First-principles data

HSE06 gives the barium nickel platinum oxide Ba2NiPtO6 (P3m1) (remark: doubtful: it includes the strain energy of another functional's geometry) an alloy formation enthalpy from the P63mc parent compounds BaNiO3 and BaPtO3 of 7.002 meV/atom.